DFT results

## the reaction Rh(CH2CHCHCH2)(Cp)* → Rh(CH2CHCHCH2)* + (Cp)* on Rh(111)
rev-vdW-DF2 results
remark: the saddle has no imaginary mode on a rigid slab
TS Rh···C distance (bond cleavage): 2.68 Å
net Bader charge of the adsorbate at the transition state: 0.07 e
ZPVE correction to the forward barrier height: 0.00 eV